Formula  Symmetry  System  Method  Remark  Result
orthorhombic ordered KTa₀.₅Nb₀.₅O₃  No. 25  applied [001]–[100] shear of +3.6%  PET-OMAD-S (machine-learned potential)  doubtful: the cells may differ in a second way, such as a distortion that only some of them made, so their differences needn't come from the stated change  strain energy 3.975 meV/atom; shearing stress 3.077 GPa
orthorhombic Si₃Ge₂Sn  No. 44  +0.5% (001) biaxial strain  GFN1-xTB (tight binding)  -  strain energy 0.392 meV/atom; direction-averaged in-plane stress σip (positive for tension) 0.516 GPa
orthorhombic ordered W₀.₂₅Mo₀.₇₅S₂  No. 25  +2.4% biaxial (010) strain at constant perpendicular cell length  PET-OMat-S+D3(BJ) (machine-learned potential)  -  strain energy 16.93 meV/atom; direction-averaged in-plane stress σip (positive for tension) 6.116 GPa
orthorhombic ordered Sn₀.₇₅Ge₀.₂₅O₂  No. 65  uniaxial [001] strain of -2%  PET-MAD-S 1.6 (machine-learned potential)  -  strain energy 5.282 meV/atom; tension-positive uniaxial stress -7.433 GPa
orthorhombic TiTaSiGe  No. 25  uniaxial [010] strain of -1%  PET-OMat-S (machine-learned potential)  -  strain energy 0.369 meV/atom; tension-positive uniaxial stress -0.746 GPa
monoclinic Sr₂RuSnO₆  No. 12  -1% (100) biaxial strain  MACE-MPA-0 (machine-learned potential)  -  strain energy 2.191 meV/atom; direction-averaged in-plane stress σip (positive for tension) -2.677 GPa
monoclinic ordered Sn₀.₂₅Ge₀.₅Si₀.₂₅O₂  No. 12  uniaxial [001] strain of -0.5%  rigid-ion Morse (force field)  -  strain energy 0.234 meV/atom; tension-positive uniaxial stress -1.555 GPa
rhombohedral ordered Mg₀.₅Hg₀.₅S  No. 160  +1.5% (0001) biaxial strain  PET-MAD-S 1.6 (machine-learned potential)  -  strain energy 3.033 meV/atom; direction-averaged in-plane stress σip (positive for tension) 1.363 GPa